Computed values

- amorphous ternary oxide containing gallium and zinc in a mole ratio of 2 to 1, O atom (neighbours Ga at 1.85 Å (which has 4 O), Zn at 1.94 Å (4 O), Zn at 2.09 Å (4 O), Zn at 2.14 Å (2 O); 2.93 Å from the defect) at an O vacancy (charge 0; the missing O was bonded to 1 Ga and 2 Zn; nearest metals Zn at 1.3 Å, Ga at 1.8 Å, Zn at 2.8 Å, Ga at 3.0 Å and Zn at 3.1 Å): r²SCAN with a full core hole (remark: such values missed their lab check; a learned potential made the glass; includes a lasting rearrangement of the glass) chemical shift of the O K absorption edge onset vs. the same atom with the defect absent 0.05 eV, shift of the intensity-weighted mean energy of the O K-edge absorption vs. the same atom with the defect absent -0.24 eV
- amorphous In-Ga-Zn oxide (In:Ga:Zn = 3:2:1), O atom (of a hydroxyl; neighbours In at 2.09 Å (which has 5 O), In at 2.19 Å (6 O); H at 0.985 Å; 0.98 Å from the defect) at interstitial H (charge +1; as a hydroxyl; nearest metals In at 2.5 Å, In at 2.7 Å, In at 2.7 Å, In at 2.9 Å and Ga at 2.9 Å): r²SCAN with a full core hole (remark: such values missed their lab check; a learned potential made the glass) chemical shift of the O K absorption edge onset vs. the same atom with the defect absent 1.89 eV, shift of the intensity-weighted mean energy of the O K-edge absorption vs. the same atom with the defect absent 0.62 eV
- amorphous phase of In-Ga-Zn-O with 2:1:3 cation stoichiometry, O atom (neighbours Ga at 1.95 Å (which has 5 O), Zn at 2.11 Å (3 O), In at 2.34 Å (5 O), In at 2.36 Å (6 O), In at 2.46 Å (5 O); 2.1 Å from the defect) at an O vacancy (charge 0; the missing O was bonded to 2 In and 1 Zn; nearest metals Zn at 1.3 Å, In at 2.1 Å, In at 2.2 Å, Ga at 2.9 Å and Ga at 3.0 Å): r²SCAN with half a core hole (remark: such values missed their lab check; a learned potential made the glass) chemical shift of the O K absorption edge onset vs. the same atom with the defect absent -0.43 eV, shift of the intensity-weighted mean energy of the O K-edge absorption vs. the same atom with the defect absent -0.53 eV
- melt-quenched amorphous InGaZnO4 (quench rate 3 K/ps), O atom (neighbours Ga at 1.96 Å (which has 4 O), In at 2.09 Å (5 O), In at 2.17 Å (5 O), Zn at 2.25 Å (5 O); 1.8 Å from the defect) at an O vacancy (charge +2; the missing O was bonded to 2 In and 1 Ga; nearest metals In at 2.0 Å, Ga at 2.1 Å, Ga at 2.5 Å, In at 2.7 Å and Ga at 3.3 Å): LAK with a full core hole on r²SCAN geometries (remark: such values missed their lab check; a learned potential made the glass) chemical shift of the O K absorption edge onset vs. the same atom with the defect absent 0.41 eV, shift of the intensity-weighted mean energy of the O K-edge absorption vs. the same atom with the defect absent -0.38 eV
- amorphous phase of In-Ga-Zn-O with 2:1:2 cation stoichiometry, O atom (of those within 4 Å) whose 1s level changes most at an O vacancy (charge 0): r²SCAN with half a core hole (remark: such values missed their lab check; a learned potential made the glass; some sites may ionize in a larger cell; some sites include a lasting rearrangement of the glass) O K-edge XANES onset shift vs. the same atom without the defect (max of 27 sites) 0.42 eV, SD (1σ) of the shift in O K-edge XANES onset energy over 27 sites 0.41 eV, ΔE_onset(O K-edge), defect minus pristine at the same atom, mean of 5 sites bonded to 2 In, 1 Ga and 1 Zn -0.34 eV, mean change in the oxygen K-edge X-ray absorption onset energy of the same atom on introducing the defect (3 sites coordinated to 1 In and 2 Ga) -0.26 eV
- amorphous ternary oxide containing indium and zinc in a mole ratio of 1 to 5, O atom (neighbours Zn at 1.89 Å (which has 4 O), Zn at 1.95 Å (4 O), Zn at 1.97 Å (4 O), Zn at 2.07 Å (4 O); 3.86 Å from the defect) at an O vacancy (charge 0; the missing O was bonded to 2 In and 2 Zn; nearest metals In at 1.5 Å, Zn at 2.0 Å, In at 2.5 Å, Zn at 2.5 Å and Zn at 3.3 Å): LAK with a full core hole on r²SCAN geometries (remark: such values missed their lab check; a learned potential made the glass; includes a lasting rearrangement of the glass) chemical shift of the O K absorption edge onset vs. the same atom with the defect absent 0.45 eV, shift of the intensity-weighted mean energy of the O K-edge absorption vs. the same atom with the defect absent -0.13 eV
- amorphous ternary oxide containing indium and zinc in a mole ratio of 1 to 3, O atom (of a hydroxyl; neighbours Zn at 2.02 Å (which has 4 O), Zn at 2.06 Å (4 O), In at 2.20 Å (5 O); H at 0.990 Å; 0.99 Å from the defect) at interstitial H (charge +1; as a hydroxyl; nearest metals Zn at 2.4 Å, Zn at 2.4 Å, Zn at 2.6 Å, Zn at 2.6 Å and In at 2.6 Å): LAK with a full core hole on r²SCAN geometries (remark: such values missed their lab check; a learned potential made the glass) chemical shift of the O K absorption edge onset vs. the same atom with the defect absent 1.96 eV, shift of the intensity-weighted mean energy of the O K-edge absorption vs. the same atom with the defect absent 1.06 eV
- amorphous phase of In-Ga-Zn-O with 1:3:6 cation stoichiometry, O atom (of a hydroxyl; neighbours Zn at 1.94 Å (which has 4 O), Zn at 1.99 Å (5 O), Zn at 2.07 Å (5 O); H at 0.991 Å; 0.99 Å from the defect) at interstitial H (charge +1; as a hydroxyl; nearest metals Zn at 2.3 Å, Zn at 2.4 Å, Zn at 2.5 Å, Ga at 2.8 Å and Zn at 2.8 Å): r²SCAN with half a core hole (remark: such values missed their lab check; a learned potential made the glass) chemical shift of the O K absorption edge onset vs. the same atom with the defect absent 2.45 eV, shift of the intensity-weighted mean energy of the O K-edge absorption vs. the same atom with the defect absent 1.58 eV
- am-Ga2O3, O atom (neighbours Ga at 1.83 Å (which has 4 O), Ga at 1.89 Å (5 O), Ga at 2.14 Å (5 O); 1.59 Å from the defect) at an O vacancy (charge +2; the missing O was bonded to 3 Ga; nearest metals Ga at 1.4 Å, Ga at 2.0 Å, Ga at 2.3 Å, Ga at 2.7 Å and Ga at 3.3 Å): r²SCAN with half a core hole (remark: such values missed their lab check; a learned potential made the glass) chemical shift of the O K absorption edge onset vs. the same atom with the defect absent -0.92 eV, shift of the intensity-weighted mean energy of the O K-edge absorption vs. the same atom with the defect absent -0.02 eV
- amorphous ternary oxide containing indium and gallium in a mole ratio of 1 to 5, O atom (of a hydroxyl; neighbours Ga at 2.00 Å (which has 5 O), In at 2.22 Å (6 O), In at 2.32 Å (5 O); H at 0.991 Å; 0.99 Å from the defect) at interstitial H (charge +1; as a hydroxyl; nearest metals Ga at 2.5 Å, Ga at 2.6 Å, In at 2.8 Å, Ga at 2.8 Å and In at 2.9 Å): r²SCAN with a full core hole (remark: such values missed their lab check; a learned potential made the glass) chemical shift of the O K absorption edge onset vs. the same atom with the defect absent 2.10 eV, shift of the intensity-weighted mean energy of the O K-edge absorption vs. the same atom with the defect absent 1.06 eV
- amorphous ternary oxide containing gallium and zinc in a mole ratio of 1 to 1, O atom (of those within 4 Å) whose 1s level changes most at an O vacancy (charge 0): r²SCAN with a full core hole (remark: such values missed their lab check; a learned potential made the glass; some sites include a lasting rearrangement of the glass) ΔE_onset at the O K absorption edge (same atom, with defect minus without), mean over 32 sites -0.29 eV, chemical shift of the O K absorption edge onset relative to the same atom with no defect (bottom of the range over 32 sites) -0.78 eV, O K-edge XANES onset shift vs. the same atom without the defect (max of 32 sites) 0.85 eV, SD (1σ) of the shift in O K-edge XANES onset energy over 32 sites 0.36 eV, mean change in the oxygen K-edge X-ray absorption onset energy of the same atom on introducing the defect (10 sites coordinated to 2 Ga and 1 Zn) -0.47 eV, mean change in the oxygen K-edge X-ray absorption onset energy of the same atom on introducing the defect (6 sites coordinated to 2 Ga and 2 Zn) -0.15 eV
- amorphous phase of In-Ga-Zn-O with 2:1:1 cation stoichiometry, O atom (of those within 4 Å) whose 1s level changes most at an O vacancy (charge +2): r²SCAN with half a core hole (remark: such values missed their lab check; a learned potential made the glass; some sites aren't minima in HSE06; some sites include a lasting rearrangement of the glass) ΔE_onset at the O K absorption edge (same atom, with defect minus without), mean over 34 sites -0.15 eV, chemical shift of the O K absorption edge onset relative to the same atom with no defect (bottom of the range over 34 sites) -1.34 eV, O K-edge XANES onset shift vs. the same atom without the defect (max of 34 sites) 0.58 eV, SD (1σ) of the shift in O K-edge XANES onset energy over 34 sites 0.45 eV, mean change in the oxygen K-edge X-ray absorption onset energy of the same atom on introducing the defect (4 sites coordinated to 2 In and 1 Ga) -0.20 eV, ΔE_onset(O K-edge), defect minus pristine at the same atom, mean of 4 sites bonded to 2 In, 1 Ga and 1 Zn -0.08 eV